Ag4SiSe4 (space group Cm), (010) surface, 4.4 Å film by r²SCAN+D3(BJ) (remark: doubtful: it includes the strain energy of another functional's geometry) → γ_surf 0.58 J m-2
Bi₃CuO₆ (space group P2/m), neutral interstitial lithium atom, 40-atom supercell by DFT-HSE06 (remark: doubtful) → theoretical width of the largest electronic gap close to EF 1.387 eV
Sn₂PtPd₂ (space group Cmc2₁), (1 0 0) facet, slab thickness = 8.6 Å by DFT-r2SCAN → γ_surf 1.23 J m-2
TiHfSi (space group Pnma), (0 1 0) facet, slab thickness = 3.6 Å by DFT-r2SCAN → γ_surf 2.30 J m-2
Hg₂Cd₂SSe₃ (space group R3m), neutral selenium on the sulfur site, 32-atom supercell by DFT-r2SCAN → average outward breathing displacement of the defect's nearest neighbours 0.076 Å, maximum change in position of a host atom 0.080 Å
Ni₃B (space group Cmcm) by OFR2 → density of states N(E) averaged over approximately EF ± 0.4 eV 0.849 states/eV per atom
PbMgF₆ (space group R3̄), (112̄0) facet, slab thickness = 13.3 Å by HSE12 → theoretical Eg (direct) 5.268 eV
GeSi₇ (space group P4̄m2), phosphorus dopant on a silicon site (site 3 of 8), with 7.14% phosphorus by r²SCAN+SOC → theoretical HOMO-LUMO energy gap ΔEHL 0.000 eV
Ir₂V (space group I4₁/amd), (1 0 1) facet, slab thickness = 7.4 Å by vdW-DF2 → magnetic moment per atom 0.00 μB/atom
Th3P4-type Pa₃As₄ by DFT-r2SCAN → density of states N(E) averaged over approximately EF ± 0.4 eV 1.681 states/eV per atom
ZrAl₂PbO₆ (space group P3̄m1), (101̄0) facet, slab thickness = 9.0 Å by MACE-MPA-0 (machine-learned potential) → γ_surf -0.08 J m-2
HgCdTe₂ (space group Pm), gallium dopant on a mercury site (site 1 of 3), on 1 of 6 sublattice sites by BEEF-vdW → theoretical HOMO-LUMO energy gap ΔEHL 0.000 eV